Calculations on tetragonal CoHf<sub>2</sub>Zn (P4/mmm, no. 123) with DFT (r2SCAN) yield a magnitude of the Co quadrupole coupling constant of 15.9 MHz, a frequency of the uppermost Co NQR line of 3.40 MHz, a zz component of the Zn electric-field-gradient tensor in its principal axis system of 0.35 ×10²¹ V/m², a Zn quadrupolar asymmetry parameter η<sub>Q</sub> of 0.78, a magnitude of the Zn quadrupole coupling constant of 1.02 MHz and a frequency of the uppermost Zn NQR line of 0.279 MHz. With r2SCAN+U, we obtain for AgNiF3 (R-3c) a first-neighbor distance r(Ni–F) of 2.01 Å and a first-neighbor distance r(Ag–F) of 2.40 Å. Calculations on triclinic Fe<sub>5</sub>O<sub>32</sub>V<sub>14</sub> (P1, no. 1) with r2SCAN+U yield a first-neighbor distance r(V–O) of 1.64 Å and a first-neighbor distance r(Fe–O) of 1.82 Å. Calculations on LiBa2GeH (No. 11) with r2SCAN+rVV10 yield an energy above the convex hull of 49 meV per atom, a cohesive energy E<sub>c</sub> of 3.05 eV per atom and a ρ<sub>calc</sub> of 4.59 g/cm³. Calculations on Y3Ni3Ga8 (Cm) with DFT (r2SCAN) yield an average QTAIM charge of Y of 1.66 e, an average QTAIM charge of Ni of -0.82 e and an average QTAIM charge of Ga of -0.31 e. Calculations on hexagonal CaIn<sub>6</sub>Pd<sub>4</sub> (P-6m2, no. 187) with DFT (r2SCAN) yield a zz component of the Ca electric-field-gradient tensor in its principal axis system of -1.11 ×10²¹ V/m², a Ca quadrupolar asymmetry parameter η<sub>Q</sub> of 0.00, a magnitude of the Ca quadrupole coupling constant of 1.09 MHz and a frequency of the uppermost Ca NQR line of 0.234 MHz. Calculations on cubic AgLa<sub>2</sub>Zn (Fm-3m, no. 225) with DFT (r2SCAN) yield a volume-specific absorption cross-section σ<sub>abs</sub>/V of a small sphere in H₂O (400–700 nm) of 25 μm²/μm³ and a volume-specific absorption cross-section σ<sub>abs</sub>/V of a small sphere in H₂O (700–1350 nm) of 6.3 μm²/μm³. With r2SCAN+U, we obtain for trigonal F<sub>9</sub>Li<sub>2</sub>MoTl<sub>3</sub> (P-3m1, no. 164) a N<sub>v</sub> at 300 K of 6.1e+20 cm⁻³, a spacing between the uppermost valence band and the next one of like spin of 0.00 eV and an absolute energy difference between the majority- and minority-spin VBMs of 0.52 eV.